crystal & space group & system & functional & result \\
\hline
BaPd4In2Sn & R-3m & - & r²SCAN & N(E$_F$) with SOC 0.51 per eV per atom \\
Au$_8$Zn$_2$Sn & No. 12 & 119Sn Mössbauer spectrum & r²SCAN & isomeric shift of Sn referred to CaSnO$_3$ or SnO$_2$ 2.27 mm/s; quadrupole splitting ΔE$_Q$ of Sn 0.95 mm/s; main component V$_{zz}$ of the EFG tensor at Sn -10.8 ×10²¹ V/m²; (V$_{xx}$ − V$_{yy}$)/V$_{zz}$ at the Sn site 0.62 \\